Q: What does harmonic transition-state theory on optB88-vdW//rev-vdW-DF2 give for the reaction Ru(Me-amd)2(CO)2* + O* → Ru(Me-amd)2(CO)* + CO2* on Ru(10-15) (Me-amd: N,N'-dimethylacetamidinate) (remark: the same calculation in rev-vdW-DF2 missed its lab check on barriers; only an estimate, as no saddle converged)?
A: The log10 of the forward rate constant in s⁻¹ (200 °C, per site at unit coverages) is -7.1, the log10 of the forward rate constant in s⁻¹ (300 °C, per site at unit coverages) is -3.4, the log10 of the forward rate constant in s⁻¹ (400 °C, per site at unit coverages) is -0.8 and the log10 of the backward rate constant in s⁻¹ (300 °C, per site at unit coverages) is -5.7.

Task: estimate the harmonic transition-state theory on RPBE//rev-vdW-DF2 result for H–O bond scission of OH* to H* + O* over Rh(111).
Answer: log10 of the forward rate constant in s⁻¹ (200 °C) 4.6, log10 of the forward rate constant in s⁻¹ (300 °C) 6.1, log10 of the forward rate constant in s⁻¹ (400 °C) 7.1 and log10 of the backward rate constant in s⁻¹ (300 °C, per site at unit coverages) 3.1

Q: What does harmonic transition-state theory on r²SCAN+rVV10//rev-vdW-DF2 give for SiI* → I* + Si* on Ni-terminated δ-Ni2Si(100) (b < a < c setting) (remark: the same calculation in rev-vdW-DF2 missed its lab check on barriers; a bond is so stretched that an adsorbate may be little more than its pieces)?
A: The log10 of the forward rate constant in s⁻¹ (200 °C) is 10.6, the log10 of the forward rate constant in s⁻¹ (300 °C) is 10.9 and the log10 of the forward rate constant in s⁻¹ (400 °C) is 11.1.

Q: What does harmonic transition-state theory on RPBE//rev-vdW-DF2 give for SiH3OCH(CH2N(CH3)2)(CH3)(ad) → dmap(ad) + SiH3(ad) on the Ni/Si termination of NiSi(111) (dmap: 1-dimethylamino-2-propoxide) (remark: the path may rise further; it probably has a faster way to split; only an estimate, as no saddle converged; the reactant is unbound in this method, so this means little)?
A: The log10 of the forward rate constant in s⁻¹ (200 °C) is 2.6, the log10 of the forward rate constant in s⁻¹ (300 °C) is 4.0 and the log10 of the forward rate constant in s⁻¹ (400 °C) is 5.1.

Task: estimate the harmonic transition-state theory on RPBE//rev-vdW-DF2 result for the HBr* + O* -> OH* + Br* step on the Mo(110) slab.
Answer: log10 of the forward rate constant in s⁻¹ (200 °C, per site at unit coverages) 11.5, log10 of the forward rate constant in s⁻¹ (300 °C, per site at unit coverages) 11.7, log10 of the forward rate constant in s⁻¹ (400 °C, per site at unit coverages) 11.8 and log10 of the backward rate constant in s⁻¹ (300 °C, per site at unit coverages) 1.3

Q: What does harmonic transition-state theory on RPBE//rev-vdW-DF2 give for the reaction CNH* → CN* + H* on Al/Ni-terminated NiAl(110) precovered with 6.4 CN per nm² (slab area 0.94 × 10⁻¹⁴ cm² per cell) (remark: the layer rearranges into a higher form than its reference, and a lower one may exist)?
A: The log10 of the forward rate constant in s⁻¹ (200 °C) is -3.1, the log10 of the forward rate constant in s⁻¹ (300 °C) is -0.4, the log10 of the forward rate constant in s⁻¹ (400 °C) is 1.6 and the log10 of the backward rate constant in s⁻¹ (300 °C, per site at unit coverages) is 2.5.

Task: estimate the harmonic transition-state theory on RPBE//rev-vdW-DF2 result for the decomposition of adsorbed SiHN(C(CH3)(NCH(CH3)2))(CH(CH3)2) to adsorbed SiN(C(CH3)(NCH(CH3)2))(CH(CH3)2) and an adsorbed hydrogen atom on the silicon-terminated (111) surface of NiSi2.
Answer: log10 of the forward rate constant in s⁻¹ (200 °C) 9.2, log10 of the forward rate constant in s⁻¹ (300 °C) 9.8, log10 of the forward rate constant in s⁻¹ (400 °C) 10.2 and log10 of the backward rate constant in s⁻¹ (300 °C, per site at unit coverages) 8.0

Q: What does harmonic transition-state theory on optB88-vdW//rev-vdW-DF2 give for the reaction C6H6* → cyclo[CCHCHCHCHCH]* + H* on Si-terminated C49-TiSi2(021) (axes a < c < b) (remark: the same calculation in rev-vdW-DF2 missed its lab check on barriers)?
A: The log10 of the forward rate constant in s⁻¹ (200 °C) is 0.4, the log10 of the forward rate constant in s⁻¹ (300 °C) is 2.5, the log10 of the forward rate constant in s⁻¹ (400 °C) is 3.9, the log10 of the backward rate constant in s⁻¹ (300 °C, per site at unit coverages) is -0.2 and the log10 of the reaction probability per collision from the gas (300 °C) is -8.0.

Q: What does harmonic transition-state theory on optB88-vdW//rev-vdW-DF2 give for the reaction TiCpN* + H* → TiN* + CpH* on N/Ti-terminated TiN(100) (remark: the same calculation in rev-vdW-DF2 missed its lab check on barriers; only an estimate, as no saddle converged)?
A: The log10 of the forward rate constant in s⁻¹ (200 °C, per site at unit coverages) is -7.5, the log10 of the forward rate constant in s⁻¹ (300 °C, per site at unit coverages) is -3.8, the log10 of the forward rate constant in s⁻¹ (400 °C, per site at unit coverages) is -1.3 and the log10 of the backward rate constant in s⁻¹ (300 °C, per site at unit coverages) is 11.9.

Q: What does harmonic transition-state theory on RPBE//rev-vdW-DF2 give for the reaction Al(CH3CH(CH2)CH3)(Cp)* → Al(Cp)* + CH3CH(CH2)CH3* on Al-terminated Al3Ti(110) (remark: no saddle, as the path falls straight to the products)?
A: The log10 of the forward rate constant in s⁻¹ (200 °C) is 13.0, the log10 of the forward rate constant in s⁻¹ (300 °C) is 13.0, the log10 of the forward rate constant in s⁻¹ (400 °C) is 13.0 and the log10 of the backward rate constant in s⁻¹ (300 °C, per site at unit coverages) is 9.6.

Task: estimate the harmonic transition-state theory on rev-vdW-DF2 result for the elementary step Co(CH3C(O)CHC(CH2)O)(acac)_ad → Co(acac)_ad + CH3C(O)CHC(CH2)O_ad on the Co/Si-terminated (100) face of CoSi (acac: acetylacetonate) (remark: this method missed its lab check on barriers; DFT didn't follow the whole path).
Answer: log10 of the forward rate constant in s⁻¹ (200 °C) 3.7, log10 of the forward rate constant in s⁻¹ (300 °C) 5.5, log10 of the forward rate constant in s⁻¹ (400 °C) 6.7 and log10 of the backward rate constant in s⁻¹ (300 °C, per site at unit coverages) -2.1

Q: What does harmonic transition-state theory on RPBE//rev-vdW-DF2 give for CH3CH2I(ads) → C2H5(ads) + I(ads) on the Ni(111) surface (remark: only an estimate, as no saddle converged)?
A: The log10 of the forward rate constant in s⁻¹ (200 °C) is 5.4, the log10 of the forward rate constant in s⁻¹ (300 °C) is 6.7, the log10 of the forward rate constant in s⁻¹ (400 °C) is 7.6, the log10 of the backward rate constant in s⁻¹ (300 °C, per site at unit coverages) is -0.3 and the log10 of the reaction probability per collision from the gas (300 °C) is -8.5.

Task: estimate the harmonic transition-state theory on rev-vdW-DF2 result for Ta(NH2)Cl2* → Ta(NH)Cl2* + H* on the N-terminated ε-TaN(10-11) surface (remark: this method missed its lab check on barriers).
Answer: log10 of the forward rate constant in s⁻¹ (200 °C) 4.9, log10 of the forward rate constant in s⁻¹ (300 °C) 6.3, log10 of the forward rate constant in s⁻¹ (400 °C) 7.3 and log10 of the backward rate constant in s⁻¹ (300 °C, per site at unit coverages) -7.1

Task: estimate the harmonic transition-state theory on r²SCAN+rVV10//rev-vdW-DF2 result for SiFI* → SiI* + F* on Ru/Si-terminated RuSi(110) with the CsCl structure (remark: the same calculation in rev-vdW-DF2 missed its lab check on barriers).
Answer: log10 of the forward rate constant in s⁻¹ (200 °C) 3.8, log10 of the forward rate constant in s⁻¹ (300 °C) 5.3, log10 of the forward rate constant in s⁻¹ (400 °C) 6.4 and log10 of the backward rate constant in s⁻¹ (300 °C, per site at unit coverages) 11.4

Task: estimate the harmonic transition-state theory on RPBE//rev-vdW-DF2 result for the reaction Mo((CH3)3CN)2(N(CH3)2)(NH3)* → Mo((CH3)3CN)2(NH3)* + N(CH3)2* on Mo/N-terminated β-Mo2N(001) (remark: the program warned about an electronic state; the barrier may be too low, as DFT didn't follow the whole path).
Answer: log10 of the forward rate constant in s⁻¹ (200 °C) 6.0, log10 of the forward rate constant in s⁻¹ (300 °C) 7.4, log10 of the forward rate constant in s⁻¹ (400 °C) 8.3 and log10 of the backward rate constant in s⁻¹ (300 °C, per site at unit coverages) 1.3

Q: What does harmonic transition-state theory on optB88-vdW//rev-vdW-DF2 give for the Ti(C2H4)(CH3)Cl2* → Ti(CH3)Cl2* + C2H4* step on the Al-terminated (110) facet of γ-TiAl (remark: the same calculation in rev-vdW-DF2 missed its lab check on barriers)?
A: The log10 of the forward rate constant in s⁻¹ (200 °C) is 6.9, the log10 of the forward rate constant in s⁻¹ (300 °C) is 8.0, the log10 of the forward rate constant in s⁻¹ (400 °C) is 8.8 and the log10 of the backward rate constant in s⁻¹ (300 °C, per site at unit coverages) is 12.7.